Computed values

r2SCAN predicts that MoFe3Al6Si2 in R-3m has a ρ_calc of 4.84 g/cc, an energy above the lowest-energy combination of other phases of 112 meV per atom, a cohesive energy of 4.40 eV/atom and a density of states at the Fermi energy of 0.29 per eV per atom.
r2SCAN gives InTa₃N₆ in C2/m a ρ_calc of 9.18 g/cc, an energy above the lowest-energy combination of other phases of 57 meV per atom and a cohesive energy of 6.48 eV/atom.
r2SCAN predicts that LaMnFeCrN₄ in I4̄ has a ρ_calc of 6.11 g/cc, an energy above the lowest-energy combination of other phases of 140 meV per atom, a cohesive energy of 5.04 eV/atom and a density of states at the Fermi energy of 0.05 per eV per atom.
r2SCAN+rVV10 predicts that Ni₄Pd in Immm has a ρ_calc of 9.95 g/cc, an energy above the lowest-energy combination of other phases of 43 meV per atom, a cohesive energy of 4.78 eV/atom and a density of states at the Fermi energy of 1.19 per eV per atom.
r2SCAN+rVV10 predicts that ScGa₂CrSe₆ in Cm has a ρ_calc of 5.15 g/cc, an energy above the lowest-energy combination of other phases of 74 meV per atom and a cohesive energy of 4.01 eV/atom.
r2SCAN gives ScRe₂Os₂B₃C₂ in P6₃/mmc a ρ_calc of 13.49 g/cc, an energy above the lowest-energy combination of other phases of 80 meV per atom, a cohesive energy of 7.18 eV/atom and a density of states at the Fermi energy of 0.22 per eV per atom.
r2SCAN predicts that LiLuO2 in I41/amd has a ρ_calc of 7.46 g/cc, an energy above the lowest-energy combination of other phases of 8 meV per atom and a cohesive energy of 6.03 eV/atom.
r2SCAN gives NiSi in P6/mmm a ρ_calc of 5.71 g/cc, a cohesive energy of 4.99 eV/atom and a density of states at the Fermi energy of 0.424 per eV per atom. Measurements on NiSi (B31 (MnP type), Pnma) find a density of 5.86 g/cm³.
r2SCAN+rVV10 predicts that SiSeF₈ in P4̄2₁m has a ρ_calc of 2.67 g/cc, an energy above the lowest-energy combination of other phases of 18 meV per atom and a cohesive energy of 4.06 eV/atom.
r2SCAN gives ZrNb₃Fe₈ in P4̄m2 a ρ_calc of 8.08 g/cc, a cohesive energy of 5.25 eV/atom and a density of states at the Fermi energy of 0.778 per eV per atom.
r2SCAN+U+rVV10 predicts that CoSn₂O₂F₃ in C2/m has a ρ_calc of 5.53 g/cc, an energy above the lowest-energy combination of other phases of 293 meV per atom and a density of states at the Fermi energy of 0.12 per eV per atom.
r2SCAN gives Ta₄B₃ in Pmmn a ρ_calc of 14.67 g/cc, an energy above the lowest-energy combination of other phases of 14 meV per atom, a cohesive energy of 7.97 eV/atom and a density of states at the Fermi energy of 0.22 per eV per atom.
r2SCAN gives La₃ZrN₄ in C2/m a ρ_calc of 7.08 g/cc, an energy above the lowest-energy combination of other phases of 28 meV per atom, a cohesive energy of 6.20 eV/atom and a density of states at the Fermi energy of 0.21 per eV per atom.
r2SCAN gives NbRuIn₂Sn₃ in Pmm2 a ρ_calc of 7.26 g/cc, an energy above the lowest-energy combination of other phases of 102 meV per atom, a cohesive energy of 3.97 eV/atom and a density of states at the Fermi energy of 0.28 per eV per atom.
r2SCAN gives CoNi₂Cu₂ in R3̄m a ρ_calc of 9.24 g/cc, an energy above the lowest-energy combination of other phases of 25 meV per atom, a cohesive energy of 4.35 eV/atom and a density of states at the Fermi energy of 0.74 per eV per atom.
r2SCAN+rVV10 predicts that Sb₂SiS₅ in P2₁/c has a ρ_calc of 3.34 g/cc, an energy above the lowest-energy combination of other phases of 47 meV per atom and a cohesive energy of 3.66 eV/atom.
r2SCAN+rVV10 predicts that CuAlSn₂P₄ in I4̄ has a ρ_calc of 4.30 g/cc and a cohesive energy of 3.90 eV/atom.
r2SCAN gives BaSrY₂S₅ in P2₁/m a ρ_calc of 3.86 g/cc, an energy above the lowest-energy combination of other phases of 78 meV per atom and a cohesive energy of 5.39 eV/atom.
r2SCAN predicts that Co5Zn4 in I4/mmm has a ρ_calc of 8.67 g/cc, a cohesive energy of 3.25 eV/atom and a density of states at the Fermi energy of 0.441 per eV per atom.
r2SCAN+rVV10 gives Ru₃P₄ in P2₁/m a ρ_calc of 7.02 g/cc, an energy above the lowest-energy combination of other phases of 98 meV per atom, a cohesive energy of 5.46 eV/atom and a density of states at the Fermi energy of 0.30 per eV per atom.
r2SCAN gives HfZr₄C₄ in C2/c a ρ_calc of 7.55 g/cc, an energy above the lowest-energy combination of other phases of -1 meV per atom, a cohesive energy of 7.59 eV/atom and a density of states at the Fermi energy of 0.25 per eV per atom.
r2SCAN predicts that Ti₄RuGe in Cmc2₁ has a ρ_calc of 6.30 g/cc, an energy above the lowest-energy combination of other phases of 165 meV per atom, a cohesive energy of 5.28 eV/atom and a density of states at the Fermi energy of 0.66 per eV per atom.
r2SCAN+rVV10 gives Mg₂CoSe₃ in Imm2 a ρ_calc of 4.65 g/cc, an energy above the lowest-energy combination of other phases of 22 meV per atom and a cohesive energy of 3.85 eV/atom.
r2SCAN+rVV10 gives CoCu2GeAs3 in C2/m a ρ_calc of 7.29 g/cc, an energy above the lowest-energy combination of other phases of 113 meV per atom, a cohesive energy of 3.85 eV/atom and a density of states at the Fermi energy of 0.21 per eV per atom.
r2SCAN gives Na2W4O13 in C2/m a ρ_calc of 6.31 g/cc, an energy above the lowest-energy combination of other phases of -2 meV per atom and a cohesive energy of 6.05 eV/atom.
r2SCAN gives Cu₂ZnGe₂ in P3̄m1 a ρ_calc of 6.71 g/cc, an energy above the lowest-energy combination of other phases of 34 meV per atom, a cohesive energy of 3.42 eV/atom and a density of states at the Fermi energy of 0.18 per eV per atom.
r2SCAN predicts that MnZr₂S₄ in Fd3̄m has a ρ_calc of 4.11 g/cc, an energy above the lowest-energy combination of other phases of 57 meV per atom, a cohesive energy of 5.37 eV/atom and a density of states at the Fermi energy of 0.54 per eV per atom.
r2SCAN predicts that Bi₂O₃ in P3₁ has a ρ_calc of 8.91 g/cc and a cohesive energy of 3.82 eV/atom. Measurements on Bi2O3 (P21/c) find a cohesive energy of 1735.6 kJ/mol, or 3.5977 eV per atom (298.15 K, enthalpy of atomisation at 298 K). Measurements on Bi2O3 (α (bismite), P21/c) find a density of 9.371 g/cm³ (X-ray).
r2SCAN+U predicts that AgTiO₂ in Cmc2₁ has a ρ_calc of 6.18 g/cc and an energy above the lowest-energy combination of other phases of 41 meV per atom.
r2SCAN+rVV10 predicts that ordered RhAs₀.₈P₀.₂ in P4/mmm has a ρ_calc of 8.92 g/cc, an energy above the lowest-energy combination of other phases of 385 meV per atom, a cohesive energy of 4.75 eV/atom and a density of states at the Fermi energy of 0.54 per eV per atom.
r2SCAN predicts that Fr₂CsAu₃Bi₂ in R3̄m has a ρ_calc of 8.20 g/cc and an energy above the lowest-energy combination of other phases of 7 meV per atom.
r2SCAN+U predicts that FeScTaO₅ in Cmc2₁ has a ρ_calc of 5.83 g/cc and an energy above the lowest-energy combination of other phases of 35 meV per atom.